Calculated properties

At the transition-state theory on ωB97M-V//r2SCAN+rVV10 level, the reaction O-H* + HfCp(OMe)3 → O-Hf(C5H5)(OMe)2* + MeOH (HfCp(OMe)3 = (cyclopentadienyl)trimethoxohafnium) at a full inhibitor layer of butanethiol (bound by BuSH + OH* → C4H9S* + H2O; 3.3 per nm²) on amorphous HfO2 with 6.7 OH/nm² (1.19 nm² cell, gas at 10 Pa) (remark: not checked against measurements; a surface atom is drawn up, over an unknown barrier; an unconfirmed saddle; one patch of a glass that a learned potential made; with estimated vibrations) shows a log10 of the net rate per site in s⁻¹, ignoring competing reactions (150 °C) of -11.8, a log10 of the net rate per site in s⁻¹, ignoring competing reactions (250 °C) of -10.6 and a log10 of the net rate per site in s⁻¹, ignoring competing reactions (350 °C) of -10.0.

At the transition-state theory on rev-vdW-DF2//r2SCAN+rVV10 level, the reaction Mo(CO)6 → Mo(CO)5* + CO* at a full inhibitor layer of ethanol (bound by EtOH → C2H5O* + ½ H2; 6.7 per nm²) on bare TiN(100) slab (1.78 nm² cell, gas at 10 Pa) (remark: not checked against measurements; from a constrained structure, not a true saddle; its electronic state is in doubt; the product can fall back, so it assumes a further step that takes 1 s; with estimated vibrations) shows a log10 of the net rate per site in s⁻¹, ignoring competing reactions (150 °C) of -23.9, a log10 of the net rate per site in s⁻¹, ignoring competing reactions (250 °C) of -22.3 and a log10 of the net rate per site in s⁻¹, ignoring competing reactions (350 °C) of -21.2.